| Crystal | Symmetry | System | Method | Remark | Result |
|---|---|---|---|---|---|
| gaseous Al(C2H5)Cl2 | - | 10 Pa partial pressure, N$_{2}$ buffer gas at 100 Pa | unimolecular rate theory on ωB97M(2)//PBE0-D3(BJ) | the same calculation in ωB97M-V missed its lab check on main-group rates | log10 of the total rate of unimolecular breakdown in one step, in s⁻¹, at 100 °C -10.4; log10 of the total rate of unimolecular breakdown in one step, in s⁻¹, at 200 °C -5.6; log10 of the total rate of unimolecular breakdown in one step, in s⁻¹, at 300 °C -2.4; log10 of the total rate of unimolecular breakdown in one step, in s⁻¹, at 400 °C -0.1; temperature at which the overall one-step unimolecular dissociation rate reaches 0.01 s⁻¹ 315 °C |
| N solute at the fcc Rh Σ5 (001) twist grain boundary | - | solute coverage of one atom per 0.72 nm² | r²SCAN | not checked against measurements | free-surface segregation energy, ΔE$_{seg}$^FS, relative to interstitial solute in bulk Rh, for the lowest-energy site on either fracture surface (negative = segregation favored) -2.35 eV |
| α-AlF3(01-12) at its fivefold site | - | reaction Al* + 3 F* + 2 SiH4(g) → Al vacancy + AlH2F(g) + 2 SiH3F(g) at a top Al atom (originally bonded to 5 F), 1.92 nm² cell | HSE06-D3(BJ)//r2SCAN+rVV10 | r2SCAN+rVV10 missed its lab check on which materials etch | overall reaction energy, normalized per atom removed 6.34 eV |
| amorphous SiO2 with 4.1 OH per nm² | - | (cyclopentadienyl)tris(dimethylamido)hafnium adsorbed on a full inhibitor layer of pivalic acid (bound by tBuCOOH + OH* → C5H9O2* + H2O; 2.8 per nm²), 1.45 nm² cell | transition-state theory on r2SCAN+rVV10 | not checked against measurements; one patch of a glass that a learned potential made; the slab has a lower form; with estimated vibrations | Arrhenius E$_{des}$ for intact molecular desorption at 250 °C 0.78 eV; lg(A/s⁻¹) for desorption of the undissociated molecule, T = 250 °C 19.1; log10 of the first-order rate constant for molecular desorption in s⁻¹ at 150 °C 9.8; log10 of the first-order rate constant for molecular desorption in s⁻¹ at 250 °C 11.6; log10 of the first-order rate constant for molecular desorption in s⁻¹ at 350 °C 12.8 |
| the reaction CH3CCCCH2* → CH2CCCCH2* + H* on Co/Si-terminated CoSi2(110) | - | - | harmonic transition-state theory on RPBE//rev-vdW-DF2 | - | base-10 logarithm of the forward reaction rate constant in s⁻¹ at 200 °C 3.0; base-10 logarithm of the forward reaction rate constant in s⁻¹ at 300 °C 4.7; base-10 logarithm of the forward reaction rate constant in s⁻¹ at 400 °C 5.9; base-10 logarithm of the per-site reverse rate constant in s⁻¹ at 300 °C and unit coverages 10.2 |
| B-Nb2O5 | C2/c | P on O's site, on the 4e site with 2 Nb neighbours at a mean 1.93 Å | r2SCAN with HSE06 band edges | a lower state may be missing; a charge may not be stable; a further charge may be stable; this method missed its lab check | highest thermodynamically stable charge state 7 e |
| GaAs | F-43m | in compression along [110], other stresses relaxed | r²SCAN | - | E$_{strain}$ at 12% compressive strain 159.2 meV per atom; E$_{strain}$ at 14% compressive strain 224.6 meV per atom |
| gas-phase dissociative ionization e⁻ + BHMeCl → BHMe + Cl⁺ + 2 e⁻ | - | - | r2SCAN-D4//ωB97X-D3(BJ) | not checked against measurements | E$_{th}$ (thermochemical, 0 K) 18.27 eV |